Crystal	Space group	Case	Theory	Distance from the Ag atom to its nearest neighbour, P (charge -2) [Å]	Displacement of the Ag atom from the lattice site (charge -2) [Å]
tetragonal ordered In₀.₅Al₀.₅P	P4̄m2, tetragonal	Ag_Al center	DD-RSH-CAM	2.50	0.01